Computed values

tin nitride [No. 159], C dopant on a N site (site 4 of 4), 1-in-16 replacement by PBEsol+D3 => net spin moment of the cell 1 μB, largest spin moment on one atom 0.667 μB
ordered In₀.₅Ga₀.₅Te [No. 186], two-dimensional (2D) nanosheet, number of layers: 3 by r2SCAN+D3(BJ)-ATM => cleavage energy 0.21 J/m²
Ge2SSe [Pmc21], sheet, 2 layers by rev-vdW-DF2 => cleavage energy 0.53 J/m²
Cu₃Ni₂(1 0 0) surface [No. 12], 10.8-Å-thick slab by r2SCAN+rVV10 => work function 4.90 eV
ScInGa2Al2N6 [Cm] by PBEsol0 (remark: doubtful: it includes the strain energy of another functional's geometry) => energy of mixing from ScGa3Al2N6 and ScIn3Al2N6 in the Cm structure 20.75 meV/atom
HfZr3O8 [Amm2], neutral Zr vacancy (site 1 of 2), 24-atom cell by HSE06@PBE => calculated widest gap near the Fermi level 3.256 eV, calculated gap between filled and empty levels 1.511 eV, net spin moment of the cell 4 μB, largest spin moment on one atom 0.419 μB
CoFeP [No. 62] by DFT-PBE => spin polarisation near the Fermi level -42.21 %, largest spin moment on one atom 1.608 μB
Cd₃SeTe₂(1 0 0) surface [No. 119], 9.0-Å-thick slab by GLLB-SC => calculated band gap 2.36 eV
AlCuNbRu [No. 47], neutral Cu monovacancy, supercell of 32 atoms by DFT-PBEsol => density of states within about 0.4 eV of the Fermi level 0.569 states/eV per atom
copper(I) sulfide, (001)-oriented film, thickness ≈ 8 Å, Ag substituted for the outermost Cu by DFT (r2SCAN) => electron affinity 3.03 eV
ordered Ga₀.₂₅Al₀.₇₅N(1 0 0) surface [No. 31], 4.7-Å-thick slab by DFT-PBEsol => ionization potential 5.48 eV
MoN₃W₂(101̄0) surface [No. 189], 4.3-Å-thick slab by DFT-PBE (remark: doubtful) => density of states within about 0.2 eV of the Fermi level 0.726 states/eV per atom